## clean amorphous Al₂O₃ surface, surface O atom (bonded to 2 Al, and to C of the adsorbate; 0.1 Å above the adsorbate-free surface's top heavy atom) beside intact adsorbed acetylacetone (enol), 0.90 nm⁻² coverage
r2SCAN on r2SCAN+rVV10 geometries results
remark: one small patch, and a learned potential made the glass; at best metastable, as a reacted form is lower
Bader charge of O (ground state): -1.41 e
Bader charge of O (with the core hole, counting its charge): -0.81 e